Computed values

sphalerite-type Al₀.₇₅Sc₀.₂₅N with Ca and Zr occupying 2.08% and 2.08% of the cation sublattice, respectively, 0 GPa, Al₃₄Sc₁₂ZrCaN₄₈ quasirandom supercell, single configuration; HSE06 on r²SCAN+rVV10 geometries (remark: not checked against measurements); E_VBM − E_VBM(wurtzite), aligned at the anions: 0.28 eV; conduction band minimum relative to that of the wurtzite phase, anion-aligned: -0.94 eV
nonpolar layered hexagonal AlN with its layers held flat and magnesium substituting for 4.17% of the cations and oxygen for 4.17% of the anions, 0 GPa, Al₄₆Mg₂N₄₆O₂ quasirandom supercell, single configuration; HSE06 on r²SCAN+rVV10 geometries (remark: not checked against measurements); E_VBM − E_VBM(wurtzite), aligned at the anions: 1.06 eV; conduction band minimum relative to that of the wurtzite phase, anion-aligned: 0.37 eV
AlN in the flat-layer P6_3/mmc-type hexagonal structure (planarity imposed), 41.7% of cation sites occupied by Er, 0 GPa, Al₂₈Er₂₀N₄₈ quasirandom supercell, single configuration; HSE06 on r²SCAN+rVV10 geometries (remark: not checked against measurements; 4f levels left out); E_VBM − E_VBM(wurtzite), aligned at the anions: 0.92 eV; conduction band minimum relative to that of the wurtzite phase, anion-aligned: -0.44 eV
B1-phase GaN with Hf occupying 18.8% of the cation sites and 6.25% of the cation sites vacant for charge compensation, 0 GPa, Ga₃₆Hf₉N₄₈ quasirandom supercell, single configuration; HSE06 on r²SCAN+rVV10 geometries (remark: not checked against measurements); E_VBM − E_VBM(wurtzite), aligned at the anions: -0.86 eV; conduction band minimum relative to that of the wurtzite phase, anion-aligned: -0.01 eV
zinc blende Ga0.75Sc0.25N with B on 2.08% of the cation sites, stress-free, one quasi-random Ga35Sc12BN48 cell; HSE06 on r²SCAN+rVV10 geometries (remark: not checked against measurements); E_VBM − E_VBM(wurtzite), aligned at the anions: -0.14 eV; conduction band minimum relative to that of the wurtzite phase, anion-aligned: -0.16 eV
zinc blende Ga0.75Sc0.25N with Y on 8.33% of the cation sites, stress-free, one quasi-random Ga32Sc12Y4N48 cell; HSE06 on r²SCAN+rVV10 geometries (remark: not checked against measurements); E_VBM − E_VBM(wurtzite), aligned at the anions: -0.15 eV; conduction band minimum relative to that of the wurtzite phase, anion-aligned: -0.20 eV
La-doped rocksalt Al₀.₆₇Sc₀.₃₃N with 16.7% of the cation sites substituted, 0 GPa, Al₂₄Sc₁₆La₈N₄₈ quasirandom supercell, single configuration; HSE06 on r²SCAN+rVV10 geometries (remark: not checked against measurements); E_VBM − E_VBM(wurtzite), aligned at the anions: 0.35 eV; conduction band minimum relative to that of the wurtzite phase, anion-aligned: -0.67 eV
ZB ZnO containing 50% magnesium (cation basis), 0 GPa, Zn₂₄Mg₂₄O₄₈ quasirandom supercell, single configuration; HSE06 on r²SCAN+rVV10 geometries (remark: not checked against measurements); E_VBM − E_VBM(wurtzite), aligned at the anions: -0.02 eV; conduction band minimum relative to that of the wurtzite phase, anion-aligned: -0.12 eV